Simulation summary

Calculations on Sc2MoInC (P4/mmm) with r²SCAN yield a L* (CIELAB colour) of 75, an a* value of 4, a b* (CIELAB color) of 3 and a CIE 1976 a,b chroma of 5.
With r²SCAN, we obtain for PtMg3Sr (P2_1/m, No. 11) a plasma frequency of 4.15 eV, a Fermi velocity vF (rms) of 6.11 ×10⁵ m/s, a product of resistivity and mean free path of 18.8 ×10⁻¹⁶ Ω m², a minimum unscreened plasma frequency of 3.54 eV, a plasma frequency along the direction where it is highest of 4.99 eV and a ρ × λ (best axis) of 14.0 ×10⁻¹⁶ Ω m².
With r²SCAN, we obtain for PdRhCaGe2 (I-4m2, No. 119) a Rh 4d electron count per atom (filled states) of 8.5, an occupied Rh 4d band center relative to the Fermi level of -2.84 eV, a Pd 4d electron count per atom (filled states) of 9.3, an occupied Pd 4d band center relative to the Fermi level of -3.96 eV, a Ge 4s electron count per atom (filled states) of 1.5 and an occupied Ge 4s band center relative to the Fermi level of -9.25 eV.
With r²SCAN, we obtain for Ca3As2O8 (R-3m, No. 166) a bulk modulus of 107 GPa.
Calculations on Mo8Ta3 (C2/m, No. 12) with r²SCAN (remark: metallic, and in good metals electrons carry most of the heat) yield a B/G of 2.25, a longitudinal sound velocity of 5.78 km/s, a transverse sound velocity of 3.05 km/s, a Debye-averaged speed of sound of 3.41 km/s, a Debye temperature of 401 K and a minimum lattice thermal conductivity of 1.0 W/m-K.
With r²SCAN, we obtain for CuNiAs6 (C2/m, No. 12) a Ni 3d electron count per atom (filled states) of 8.8, an occupied Ni 3d band center relative to the Fermi level of -2.69 eV, a Cu 3d electron count per atom (filled states) of 9.6, an occupied Cu 3d band center relative to the Fermi level of -3.70 eV, an As 4s electron count per atom (filled states) of 1.8 and an occupied As 4s band center relative to the Fermi level of -11.16 eV.
With r²SCAN, we obtain for InBa2O3Br (P4/nmm, No. 129) an O 2p electron count per atom (filled states) of 5.2, a DOS-weighted average of E − E_VBM over occupied O 2p states of -1.35 eV, a Br 4p electron count per atom (filled states) of 5.7 and a DOS-weighted average of E − E_VBM over occupied Br 4p states of -2.03 eV.
With r²SCAN, we obtain for VNb2Ge2 (P4/mbm, No. 127) a DOS at the Fermi level of 0.41 per eV per atom.